Simulation summary

compound  space group  case  functional  remark  result  observed
LaBiAl2O6  I4mm  -  PBEsol  -  mean electronic relative permittivity 5.669; long-wavelength refractive index (mean over directions) 2.381; birefringence (extraordinary less ordinary index) -0.105  -
cesium chloride (CsCl)  No. 194  -  PBEsol  -  mean electronic relative permittivity 2.519; long-wavelength refractive index (mean over directions) 1.587; birefringence (extraordinary less ordinary index) 0.029  CsCl (Pm-3m): electronic permittivity 2.6 (table mostly at 300 K); CsCl (cubic, Pm-3m): refractive index 1.64 (single crystal, at 589 nm, 298 K)
potassium silver zinc sulfide KAgZnS2  No. 13  keeping the KAgCdS2 lattice  PBEsol  -  mean electronic relative permittivity 4.795; long-wavelength refractive index (mean over directions) 2.190  -
cesium rubidium silver antimonide CsRbAgSb  No. 40  -1.5% isotropic strain within the (001) plane  PBEsol  doubtful  mean electronic relative permittivity 7.250; long-wavelength refractive index (mean over directions) 2.692  -
Mg2Sb2SeS3I2  No. 8  -  r2SCAN  -  mean electronic relative permittivity 7.261; long-wavelength refractive index (mean over directions) 2.695  -
chalcopyrite MgSiAs2  I-42d  at 1 GPa  PBEsol  doubtful  mean electronic relative permittivity 10.21; long-wavelength refractive index (mean over directions) 3.195  -
RaMgPH  No. 156  +1% isotropic strain within the (0001) plane  AK13  -  mean electronic relative permittivity 5.612; long-wavelength refractive index (mean over directions) 2.369; birefringence (extraordinary less ordinary index) -0.080  -
Ca3Al2O6  I4/mmm  -  LDA  -  mean electronic relative permittivity 3.675; long-wavelength refractive index (mean over directions) 1.917; birefringence (extraordinary less ordinary index) 0.033  Ca3Al2O6 (Pa-3): refractive index 1.71 (at 589 nm, 298 K)
KRbLaYTe4  No. 10  -  r2SCAN  -  mean electronic relative permittivity 5.612; long-wavelength refractive index (mean over directions) 2.369  -
Cd3Mg5S6Se2  P3m1  -  PBEsol  doubtful  mean electronic relative permittivity 5.134; long-wavelength refractive index (mean over directions) 2.266  -
francium cesium titanium chloride FrCsTiCl6  No. 216  -  PBEsol  -  mean electronic relative permittivity 3.310; long-wavelength refractive index (mean over directions) 1.819; birefringence (extraordinary less ordinary index) 0.000  -
gallium aluminum arsenide GaAl2As3  No. 157  -  PBEsol  doubtful  mean electronic relative permittivity 10.59; mean lattice thermal conductivity at 300 K 32.20 W/(m K); lattice thermal conductivity across the c axis at 300 K 32.09 W/(m K); lattice thermal conductivity along the c axis at 300 K 32.44 W/(m K); mean lattice thermal conductivity at 300 K with a single isotope of each element 32.51 W/(m K); long-wavelength refractive index (mean over directions) 3.254  -
LiZrNO  Pmmn  -  LDA  -  mean electronic relative permittivity 6.660; long-wavelength refractive index (mean over directions) 2.581  -
scandium gallium aluminum nitride Sc2Ga3AlN6  No. 65  -  EV93  doubtful  mean electronic relative permittivity 8.432; long-wavelength refractive index (mean over directions) 2.904  -
KIBr2  No. 194  -  PBEsol  -  mean electronic relative permittivity 3.041; long-wavelength refractive index (mean over directions) 1.744; birefringence (extraordinary less ordinary index) 0.682  -
Bi2TeS3  No. 1  -  PBEsol  doubtful  mean electronic relative permittivity 14.27; long-wavelength refractive index (mean over directions) 3.778  -
KNaC2  Pmmn  -  PBEsol  -  mean electronic relative permittivity 2.760; long-wavelength refractive index (mean over directions) 1.661  -
Be2PAt  I-42d  -  PBEsol  doubtful  mean electronic relative permittivity 7.856; long-wavelength refractive index (mean over directions) 2.803  -
CsVOBrCl3  No. 1  -1% isotropic strain within the (100) plane  r2SCAN  doubtful  mean electronic relative permittivity 3.315; long-wavelength refractive index (mean over directions) 1.821  -
In2H2I3Br  No. 42  -  PBEsol  doubtful  mean electronic relative permittivity 6.668; long-wavelength refractive index (mean over directions) 2.582  -
K2HgBr3Cl  No. 8  -  r2SCAN  -  mean electronic relative permittivity 3.195; long-wavelength refractive index (mean over directions) 1.787  -
magnesium mercury zinc sulfide Mg2HgZnS4  No. 160  -  PBEsol  doubtful  mean electronic relative permittivity 5.761; long-wavelength refractive index (mean over directions) 2.400  -
CaAsPN4  No. 9  -  PBEsol  -  mean electronic relative permittivity 4.915; long-wavelength refractive index (mean over directions) 2.217  -
indium gallium nitride In2Ga5N7  No. 119  -  PBEsol  doubtful  mean electronic relative permittivity 7.180; mean lattice thermal conductivity at 300 K 73.16 W/(m K); lattice thermal conductivity across the c axis at 300 K 90.77 W/(m K); mean lattice thermal conductivity at 300 K with a single isotope of each element 82.25 W/(m K); long-wavelength refractive index (mean over directions) 2.680  -
CsTe  Pbam  -  r2SCAN  -  mean electronic relative permittivity 4.760; long-wavelength refractive index (mean over directions) 2.182  -
barium calcium oxide BaCaO4  No. 12  -  r2SCAN  -  mean electronic relative permittivity 3.352; long-wavelength refractive index (mean over directions) 1.831  -
CsRbIBr  No. 44  -  PBEsol  -  mean electronic relative permittivity 2.780; long-wavelength refractive index (mean over directions) 1.667  -
KVOBr3Cl  No. 1  +1.5% isotropic strain within the (001) plane  PBEsol  doubtful  mean electronic relative permittivity 4.852; long-wavelength refractive index (mean over directions) 2.203  -
Ti-Au-Al compound TiAuAl  No. 216  -  PBEsol  doubtful  mean electronic relative permittivity 25.17; long-wavelength refractive index (mean over directions) 5.017  -
LiCuSc2Te4  I-42m  -  LDA  doubtful  mean electronic relative permittivity 8.196; long-wavelength refractive index (mean over directions) 2.863  -
Al2GeSe  No. 122  -  EV93  -  mean electronic relative permittivity 9.577; long-wavelength refractive index (mean over directions) 3.095  -
Ti-Ru-Al compound TiRuAl2  No. 216  +2.4% isotropic strain within the (001) plane  PBEsol  doubtful  mean electronic relative permittivity 30.78; long-wavelength refractive index (mean over directions) 5.548  -